Computed values

With DFT-r2SCAN, we obtain for orthorhombic Cs3Au3Bi2 (space group Cmce, no. 64) a formation energy from the elements of -0.48 eV atom⁻¹. With DFT-r2SCAN, we obtain for Sr4HfTiO8 (space group Cmmm) a formation energy from the elements of -3.39 eV atom⁻¹. With r2SCAN+rVV10, we obtain for triclinic RhNbF8 (space group P-1, no. 2) a formation energy from the elements of -2.71 eV atom⁻¹. Calculations on tetragonal NiW2O6 (space group P42/mnm, no. 136) with r2SCAN+U yield a formation energy from the elements of -1.91 eV atom⁻¹. With r2SCAN+U, we obtain for Co2FeSbO6 (space group R3) a formation energy from the elements of -1.52 eV atom⁻¹. With DFT-r2SCAN, we obtain for monoclinic Nb2Rh2B3 (space group Pc, no. 7) a formation energy from the elements of -0.66 eV atom⁻¹. With DFT-r2SCAN, we obtain for tetragonal SrW3 (space group P4/nmm, no. 129) a formation energy from the elements of 0.10 eV atom⁻¹. With DFT-r2SCAN, we obtain for LaHfO (space group Pbcm) a formation energy from the elements of -1.97 eV atom⁻¹.